Calculated properties

a-SiO2 with 4.1 surface OH sites per nm², band of the rock of CH3 bonded to Si (the higher in wavenumber of 2 such; 2 modes per cell) at the reacting site after the step O-H* + SiMe3(OEt) → O-SiMe2(OEt)* + CH4, lateral cell size 1.5 nm² | r2SCAN+rVV10 (remark: not checked against measurements; one small patch, and a learned potential made the glass; the product may have lower forms) | I_IR per cell (E ⊥ surface) 45 km/mol
a-InGaZnO4 with 6.9 surface OH sites per nm², band of the bend of OH bonded to Ga and In (the 2nd highest in wavenumber of 4 such; one mode per cell) at the reacting site after the step O-H* + O-WF5* → (O)2WF4* + HF (earlier: WF6 binds at O-H and loses F as HF), lateral cell size 1.2 nm² | rev-vdW-DF2 (remark: not checked against measurements; one small patch, and a learned potential made the glass; the product may have lower forms) | I_IR per cell (E ⊥ surface) 2.1 km/mol